Simulation summary

Within r2SCAN, monoclinic VNb₈ [C2/m] is found to have a volume of 17 Å³/atom. Within PET-MAD-S 1.6 (machine-learned potential), a Si-on-Ga substitution (SiGa) (12-fold site) in monoclinic Ga₃Y₇N₂ [P2/m] (substituted fraction x = 1/6) is found to have a substitution energy of -0.2 eV.